Q: What does r²SCAN give for the (11-1) surface plane of tugarinovite (molybdenum dioxide)?
A: The E_vac − E_F is 4.22 eV.
As measured, MoO2 (P21/c) has a work function of 5.9 eV (photoemission spectroscopy).

Task: estimate the r²SCAN result for the (10-11) surface plane of hexagonal nickel nitride (no spin).
Answer: E_vac − E_F 4.47 eV

Q: What does PBEsol give for the (061) surface plane of CrB-type HfAl?
A: The E_vac − E_F is 4.42 eV.

Task: estimate the r²SCAN result for the (113) surface plane of ordered W0.5Mo0.5 (Cmmm).
Answer: E_vac − E_F 4.20 eV

Q: What does r2SCAN+rVV10 give for the (100) surface of NbN (Fm-3m)?
A: The E_vac − E_F is 3.09 eV.
As measured, NbN (Fm-3m) has a work function of 4.72 eV (MOCVD film, few at.% C and O).

Task: estimate the r²SCAN result for the (110) surface plane of D03 Fe3Ga.
Answer: E_vac − E_F 4.73 eV

Task: estimate the r2SCAN+rVV10 result for the (111) surface plane of Cs4Au (Cmmm).
Answer: E_vac − E_F 1.91 eV

Q: What does r²SCAN give for the (213) surface plane of Ni3Zn (I4/mmm)?
A: The E_vac − E_F is 4.58 eV.

Task: estimate the r²SCAN result for the (10-10) surface of ScMgIn (P63/mmc).
Answer: E_vac − E_F 3.96 eV

Q: What does r²SCAN give for the (110) surface of Zr3IrN (Cmcm)?
A: The E_vac − E_F is 3.31 eV.

Q: What does r²SCAN give for the (121) surface of Sc6Pt5Ag (Immm)?
A: The E_vac − E_F is 3.49 eV.

Q: What does r2SCAN+rVV10 give for the (131) surface plane of Sc6Se5 (C2/m)?
A: The E_vac − E_F is 3.17 eV.

Task: estimate the r²SCAN result for the (100) surface of NaPt4Ga2 (P42/mnm).
Answer: E_vac − E_F 3.91 eV

Q: What does r²SCAN give for the (110) surface plane of Ta4W3 (I4/mmm)?
A: The E_vac − E_F is 4.80 eV.

Q: What does r²SCAN give for the (010) surface of ScZr2N3 (Immm)?
A: The E_vac − E_F is 1.93 eV.

Q: What does r²SCAN give for the (0001) surface plane of anti-CdI2-type dititanium oxide?
A: The E_vac − E_F is 4.47 eV.

Task: estimate the r²SCAN result for the (110) surface of ErPt2Si (Pnma).
Answer: E_vac − E_F 4.25 eV

Task: estimate the r²SCAN result for the (010) surface plane of HoRuSi2 (P21/m).
Answer: E_vac − E_F 4.17 eV

Task: estimate the r2SCAN+rVV10 result for the (102) surface plane of SrNi2As2 (I4/mmm) (no spin).
Answer: E_vac − E_F 4.08 eV

Q: What does r²SCAN give for the (121) surface of Pr3Cu4Si4 (Immm)?
A: The E_vac − E_F is 3.66 eV.

Q: What does r²SCAN give for the (101) surface plane of DyRh2P2 (P4/nmm)?
A: The E_vac − E_F is 3.27 eV.

Q: What does r²SCAN give for the (105) surface of Sr2MnZn2As2O2 (I4/mmm)?
A: The E_vac − E_F is 2.68 eV.

Q: What does r²SCAN give for the (110) surface plane of Sc12Ni5Al (Immm) (no spin)?
A: The E_vac − E_F is 3.54 eV.

Task: estimate the r²SCAN result for the (210) surface plane of Rh2ZnSi (Fm-3m).
Answer: E_vac − E_F 4.58 eV